First-principles data

Rh2BaP2 (I4/mmm, #139) by r2SCAN → average linear CTE at 100 K 9.2 ppm/°C, average linear CTE at 200 K 12.3 ppm/°C, average linear CTE at 300 K 13.3 ppm/°C, average linear CTE at 400 K 13.8 ppm/°C, average linear CTE at 500 K 14.1 ppm/°C, average linear CTE at 700 K 14.5 ppm/°C
trirutile-type MgBi2O6 by r2SCAN → average linear CTE at 1000 K 8.1 ppm/°C, average linear CTE at 1300 K 8.2 ppm/°C
ε-Ag3Sn (Pmmn) by r2SCAN → average linear CTE at 100 K 21.0 ppm/°C, average linear CTE at 200 K 24.0 ppm/°C, average linear CTE at 300 K 24.0 ppm/°C, average linear CTE at 400 K 24.0 ppm/°C, average linear CTE at 500 K 24.0 ppm/°C; vs experiment: linear thermal expansion coefficient = 22.2 10⁻⁶/K (289 to 509 K)
Ruddlesden-Popper Ba2ZrO4 (I4/mmm) by r2SCAN → average linear CTE at 1000 K 11.4 ppm/°C, average linear CTE at 1300 K 11.5 ppm/°C
arsenopyrite-type RuSbS by r2SCAN → average linear CTE at 100 K 3.4 ppm/°C, average linear CTE at 200 K 6.0 ppm/°C, average linear CTE at 300 K 6.8 ppm/°C, average linear CTE at 400 K 7.2 ppm/°C, average linear CTE at 500 K 7.4 ppm/°C, average linear CTE at 700 K 7.5 ppm/°C
WC-type MoN by r2SCAN → average linear CTE at 100 K 3.2 ppm/°C, average linear CTE at 200 K 6.4 ppm/°C, average linear CTE at 300 K 7.8 ppm/°C, average linear CTE at 400 K 8.5 ppm/°C, average linear CTE at 500 K 8.8 ppm/°C, average linear CTE at 700 K 9.2 ppm/°C
Ta2Se (P4/nmm) by r²SCAN+rVV10 → average linear CTE at 100 K 7.8 ppm/°C, average linear CTE at 200 K 10.1 ppm/°C, average linear CTE at 300 K 10.8 ppm/°C, average linear CTE at 400 K 11.1 ppm/°C, average linear CTE at 500 K 11.3 ppm/°C, average linear CTE at 700 K 11.6 ppm/°C
monoclinic perovskite VLaO3 by r²SCAN+U → average linear CTE at 100 K 4.8 ppm/°C, average linear CTE at 200 K 7.8 ppm/°C, average linear CTE at 300 K 9.3 ppm/°C, average linear CTE at 400 K 10.1 ppm/°C, average linear CTE at 500 K 10.5 ppm/°C
rhombohedral Al4C3 (R-3m) by r2SCAN → average linear CTE at 100 K 1.4 ppm/°C, average linear CTE at 200 K 4.0 ppm/°C, average linear CTE at 300 K 5.8 ppm/°C, average linear CTE at 400 K 6.8 ppm/°C, average linear CTE at 500 K 7.5 ppm/°C, average linear CTE at 700 K 8.1 ppm/°C
AgBaAs (P6_3/mmc, #194) by r²SCAN+rVV10 → average linear CTE at 1000 K 14.7 ppm/°C
La2SiO5 (C2/c) by r2SCAN → average linear CTE at 100 K 4.2 ppm/°C, average linear CTE at 200 K 6.7 ppm/°C, average linear CTE at 300 K 7.8 ppm/°C, average linear CTE at 400 K 8.4 ppm/°C, average linear CTE at 500 K 8.8 ppm/°C, average linear CTE at 700 K 9.2 ppm/°C
ordered Cd0.875Zn0.125Te (F-43m, #216) by r²SCAN+rVV10 → average linear CTE at 100 K 2.9 ppm/°C, average linear CTE at 200 K 4.9 ppm/°C, average linear CTE at 300 K 5.3 ppm/°C, average linear CTE at 400 K 5.5 ppm/°C, average linear CTE at 500 K 5.6 ppm/°C, average linear CTE at 700 K 5.6 ppm/°C